{"formula": "gas-phase reaction ZrCp(NEtMe)3 → ZrCp(NEtMe)2 + NEtMe", "xc": "PBE0-D3(BJ)", "Zr-N distance to the leaving ligand in the reactant [Å]": 2.071, "total Wiberg-Mayer bond order to the leaving ligand": 0.90, "relaxed force constant of the bond that breaks [N/m]": 256, "Bader charge on the leaving ligand in the reactant [e]": -0.61, "electronic dissociation energy to unrelaxed fragments [kJ/mol]": 377}
{"formula": "gas-phase reaction ZrBr(NMe2)3 → ZrBr(NMe2)2 + NMe2", "xc": "PBE0-D3(BJ)", "Zr-N distance to the leaving ligand in the reactant [Å]": 2.019, "total Wiberg-Mayer bond order to the leaving ligand": 1.04, "relaxed force constant of the bond that breaks [N/m]": 307, "Bader charge on the leaving ligand in the reactant [e]": -0.54, "electronic dissociation energy to unrelaxed fragments [kJ/mol]": 403}
{"formula": "gas-phase reaction Zr(NMe2)(OMe)3 → Zr(OMe)3 + NMe2", "xc": "PBE0-D3(BJ)", "Zr-N distance to the leaving ligand in the reactant [Å]": 2.045, "total Wiberg-Mayer bond order to the leaving ligand": 0.93, "relaxed force constant of the bond that breaks [N/m]": 289, "Bader charge on the leaving ligand in the reactant [e]": -0.59, "electronic dissociation energy to unrelaxed fragments [kJ/mol]": 375}
{"formula": "gas-phase reaction Zr(NMe2)3(OSiH3) → Zr(NMe2)2(OSiH3) + NMe2", "xc": "PBE0-D3(BJ)", "Zr-N distance to the leaving ligand in the reactant [Å]": 2.036, "total Wiberg-Mayer bond order to the leaving ligand": 0.98, "relaxed force constant of the bond that breaks [N/m]": 290, "Bader charge on the leaving ligand in the reactant [e]": -0.57, "electronic dissociation energy to unrelaxed fragments [kJ/mol]": 394}